Computed values

1. CeHf<sub>3</sub>O<sub>8</sub> [P1]: r2SCAN net magnetization 0.00 Bohr magnetons per atom
2. BaCaSn<sub>2</sub> [Pmmn]: r2SCAN spin polarization P of the electric current (P < 0 for minority spin) 0.00 %
3. H<sub>3</sub>Li<sub>2</sub>Ni<sub>5</sub> [I4/mmm]: r2SCAN density 6.17 g/cm^3, decomposition energy ΔE<sub>d</sub> (compound minus competing phases) 127 meV per atom, cohesion energy 3.43 eV per atom, DOS(E<sub>F</sub>) 0.76 per eV per atom
4. Cr2SbO6 [P42/mnm], (101) surface: r2SCAN surface energy 1.48 J/m^2
5. Ga<sub>2</sub>S<sub>2</sub>Si [P-3m1]: r²SCAN+D4 B<sub>0</sub> 38 GPa
6. Ga<sub>2</sub>Mo<sub>3</sub>O<sub>12</sub> [P2/c]: r²SCAN+U calculated minimum direct band gap 2.90 eV
7. AlCsO<sub>4</sub>Te [Pnma], neutral oxygen vacancy: r2SCAN total magnetic moment change ΔM upon vacancy formation 0.00 Bohr magnetons
8. As<sub>4</sub>CsGa [Pnma]: r²SCAN+rVV10 formation energy per atom -0.42 eV per atom
9. Al<sub>3</sub>InLi<sub>12</sub>Sb<sub>8</sub> [P-4]: r²SCAN+rVV10 density 3.83 g/cm^3, decomposition energy ΔE<sub>d</sub> (compound minus competing phases) 1 meV per atom, cohesion energy 2.90 eV per atom
10. NbSiSb [P4/nmm]: r2SCAN B<sub>0</sub> 142 GPa
11. NaMg16Zn15Te31F [Cm]: HSEsol V/N 30.5 Å3/atom
12. ScRhO3 [R32]: r2SCAN elastic shear modulus 85 GPa, Young's modulus 225 GPa
13. C<sub>4</sub>WZr<sub>3</sub> [Cmmm], dilute Cu solute: r2SCAN Cu solution enthalpy 1.70 eV, E<sub>sol</sub>(Cu) at the solubility limit 1.70 eV, V(cell with one Cu solute) − V(pristine cell) 9.8 Å³, heat of solution at saturation minus that from the element 0.00 eV
14. HMg<sub>16</sub>N<sub>23</sub>Sb<sub>8</sub> [P1]: r²SCANh net magnetization 0.00 Bohr magnetons per atom
15. Ag<sub>8</sub>Ba<sub>2</sub>Cd<sub>6</sub>Pt<sub>3</sub> (10-10) surface [R-3m]: r2SCAN WF 3.70 eV
16. BaO<sub>6</sub>PbScTa [R3m]: r2SCAN B<sub>0</sub> 142 GPa
17. CdS [Imm2]: HSE06 calculated electronic band gap 1.92 eV [expt.: CdS (phase not stated): band gap = 2.4 eV (bulk macrocrystals)]
18. C<sub>37</sub>W<sub>35</sub> (10-10) surface [P3m1]: r2SCAN surface energy 3.54 J/m^2
19. GeSi<sub>3</sub> [P-3m1]: HSE06 calculated minimum direct band gap 1.40 eV, calculated electronic band gap E<sub>g</sub> with SOC included 0.48 eV
20. potassium manganese tungsten oxide (KMnW2O8) [P-1, triclinic]: r2SCAN formation energy per atom -2.29 eV per atom
21. BaAl2Te4 [P4/nbm]: r²SCAN+rVV10 net magnetization 0.00 Bohr magnetons per atom
22. Cu<sub>2</sub>Mg<sub>7</sub>Te<sub>27</sub>Zn<sub>19</sub> [Imm2]: r2SCAN B<sub>0</sub> 47 GPa
23. Ge<sub>2</sub>S<sub>3</sub> [P2<sub>1</sub>/c]: r2SCAN elastic shear modulus 9 GPa, Young's modulus 22 GPa [expt.: Ge2S3 (amorphous): shear modulus = 10.46 GPa (glass, listed for glass transition range)]
24. FeGa<sub>3</sub>La<sub>4</sub>O<sub>12</sub> [R-3c]: r²SCAN+U formation energy per atom -3.00 eV per atom
25. O<sub>6</sub>ScSr<sub>3</sub>Y [R-3c]: HSE06 calculated electronic band gap 5.24 eV
26. Co<sub>2</sub>HfMoSi<sub>2</sub> (102) surface [Pmc2<sub>1</sub>]: r2SCAN (remark: on the HfSi side of (102), next to Co, Hf and Si, at a higher saddle than the lowest, with the bond at 1.87 Å) DFT-r2SCAN transition-state energy for bond cleavage in N<sub>2</sub> 0.12 eV
27. BaCaSiO4 [P212121, orthorhombic], (001) surface plane: r2SCAN ionization potential 4.96 eV
28. K<sub>3</sub>NaO<sub>6</sub>Sn<sub>2</sub> [C2/m]: the study of doping limits (r²SCAN, against HSE06's band edges) VBM-referenced Fermi energy at the hole-doping limit 1.19 eV, n-type doping limit below the CBM 0.40 eV
29. Cu<sub>3</sub>LaSe<sub>3</sub> [Pnma]: HSE06+D3 net magnetization 0.00 Bohr magnetons per atom
30. BaSiO3 [P63/mmc]: r2SCAN elastic shear modulus 44 GPa, Young's modulus 116 GPa
31. Na2TaAs2 [Ibam]: PBEsol density 4.94 g/cm^3, decomposition energy ΔE<sub>d</sub> (compound minus competing phases) 197 meV per atom, DOS(E<sub>F</sub>) 0.52 per eV per atom
32. SrIr4Sn6 [I-42m]: r2SCAN net magnetization 0.00 Bohr magnetons per atom